First-principles data

Within DFT-r2SCAN, LaRhSn₃ (I4mm) is found to have a density of states within about 0.2 eV of the Fermi level of 0.341 states/eV per atom. MgY₃C (Pm-3m) (lattice parameters set to MgY₃O values) was studied in SCAN+rVV10, where its density of states within about 0.2 eV of the Fermi level equals 1.238 states/eV per atom. TiNb3 (P4/mmm) was studied in vdW-DF2, where its density of states within about 0.2 eV of the Fermi level equals 1.859 states/eV per atom and its mean Fermi velocity equals 3.660 10⁵ m/s. NbMo₂Se₂Te₄ (P3m1) was studied in rVV10, where its density of states within about 0.2 eV of the Fermi level equals 0.568 states/eV per atom. YC₈ (P6/mmm) was studied in DFT-r2SCAN, where its density of states within about 0.2 eV of the Fermi level equals 0.168 states/eV per atom. Within DFT-PBEsol, ordered Zr₀.₅Ti₀.₅NiCuIn (P-4m2) (lattice parameters set to ZrTiPd₂Cu₂In₂ values) is found to have a density of states within about 0.2 eV of the Fermi level of 0.539 states/eV per atom. Nb₂Pd (P4/nmm) (lattice parameters set to V₂Pd values) was studied in r²SCAN+D3(BJ)-ATM+SOC, where its density of states within about 0.2 eV of the Fermi level equals 0.671 states/eV per atom. Within LDA (VWN), TaAl4 (I4/m) is found to have a density of states within about 0.2 eV of the Fermi level of 0.566 states/eV per atom. Within optB88-vdW, NbZn (P2₁/m) is found to have a density of states within about 0.2 eV of the Fermi level of 0.648 states/eV per atom. Within SCAN+rVV10, MoNi3 (I4/mmm) (on the lattice of MoPt3) is found to have a density of states within about 0.2 eV of the Fermi level of 0.820 states/eV per atom, a mean Fermi velocity of 2.645 10⁵ m/s, a spin polarisation near the Fermi level of 14.75 % and a largest spin moment on one atom of 0.343 μB. CdAlF6 (R-3m) (on the lattice of CdTlF6) was studied in DFT (LDA), where its density of states within about 0.2 eV of the Fermi level equals 1.780 states/eV per atom. Ba₂TaO₄ (I4/mmm) (pressurized to 4 GPa) was studied in DFT-HSE06, where its density of states within about 0.2 eV of the Fermi level equals 0.236 states/eV per atom. AgAl₇ (Pmmm) was studied in GAM, where its density of states within about 0.2 eV of the Fermi level equals 0.408 states/eV per atom. Within DFT-HSE06, TiRhCu₂ (P4/mmm) is found to have a density of states within about 0.2 eV of the Fermi level of 0.674 states/eV per atom and a mean Fermi velocity of 3.096 10⁵ m/s. NbFeNiSi₂ (I-4m2) (lattice parameters set to ZrFeNiSi₂ values) was studied in DFT-HSE06, where its density of states within about 0.2 eV of the Fermi level equals 0.409 states/eV per atom. Within r²SCAN+rVV10+SOC, ZrSn₂Se₄Te₂ (P3m1) is found to have a density of states within about 0.2 eV of the Fermi level of 0.140 states/eV per atom.